Formula, Space group, Case, Method, Remark, "log10[D_Si (cm² s⁻¹)] for net mass transport, not tracer diffusion, at 100 °C, ⊥ c", "log10[D_Si (cm² s⁻¹)] for net mass transport, not tracer diffusion, at 300 °C, ⊥ c", "log10[D_Si (cm² s⁻¹)] for net mass transport, not tracer diffusion, at 400 °C, ⊥ c"
palladium silicide (Pd₂Si), No. 189, 0.2 at.% excess Si, RPBE + transition-state theory with r2SCAN vibrations, "the same calculation in r2SCAN missed its lab check on diffusion in compounds; the vibrations may not be converged with the k-points; a lower path may exist; the crystal distorts easily, so it may depend on the cell; may be far off, as the crystal is nearly unstable", -30.4, -20.3, -17.6